Computed values

## Ba2MnO3 (space group C2/c, monoclinic), neutral oxygen self-interstitial, 24-site supercell
r²SCAN+rVV10 results
remark: not the ground state
net spin moment of the cell: 18 μB
largest spin moment on one atom: 3.803 μB

## Zr3Si3N8 (space group R3), neutral Zr vacancy, 28-atom cell
DFT-PBEsol results
net spin moment of the cell: 1.98 μB
largest spin moment on one atom: 0.386 μB

## paratellurite (tellurium dioxide), neutral interstitial fluorine atom, 24-site supercell
DFT-PBE results
net spin moment of the cell: 0.987 μB
largest spin moment on one atom: 0.206 μB

## monoclinic sodium hydroxide (space group P21/m, monoclinic), neutral interstitial fluorine atom, 24-site supercell
PBE0 results
remark: doubtful
net spin moment of the cell: 0.000 μB
largest spin moment on one atom: 0.175 μB

## MoSSe, Bi substituting for Mo (next to 4 S and 2 Se) in a sheet, 12.5% Bi
DFT-PBEsol results
remark: doubtful: the moment doesn't fit the electron count, so bands are partly filled on this k-mesh
net spin moment of the cell: 0.549 μB
largest spin moment on one atom: 0.073 μB

## sodium selenate (Na2SeO4) (space group Fddd, orthorhombic), neutral selenium monovacancy, 28-site supercell
DFT-PBEsol results
net spin moment of the cell: 6 μB
largest spin moment on one atom: 0.914 μB

## K2Se (space group I4/mmm), Bi substituting for Se, under +1.5% of biaxial strain in the (001) plane, 1 in 8
BLYP+D3(BJ) results
net spin moment of the cell: 1 μB
largest spin moment on one atom: 0.672 μB

## cesium hexachlororhenate (Cs2ReCl6) (space group Fm-3m, cubic), gallium-on-rhenium substitution, sublattice concentration 1/4
DFT-PBEsol results
net spin moment of the cell: 8 μB
largest spin moment on one atom: 1.881 μB